Computed values

| Compound | Case | Functional | Remark | Result |
|---|---|---|---|---|
| In-Ga-Zn oxide (amorphous, 1:3:6 metal atomic ratio) | Zn atom (bonded to 5 O at 2.04 to 2.25 Å), quenched sample no. 6, free of defects | r²SCAN with semicore states | such values missed their lab check; a learned potential made the glass | ⁶⁷Zn NQCC (C_Q) 29.5 MHz |
| the gas-phase ligand exchange Rh(hfac)(CO)2 + SiH2I2 → RhI(CO)2 + SiH2IOC(CF3)(CHC(CF3)(O)) | hfac: hexafluoroacetylacetonate | PBE0-D3(BJ)//ωB97X-D3(BJ) | not checked against measurements | ΔH of reaction at 298 K 74.0 kJ/mol |